1. gaseous Cu(C4H2Cl6N3)2 (C4H2Cl6N3 has SMILES N=C(N=C([NH-])C(Cl)(Cl)Cl)C(Cl)(Cl)Cl), derived from the crystal (space group P-1, 1 formula unit per primitive cell): rev-vdW-DF2 lowest harmonic vibrational frequency 8 cm^-1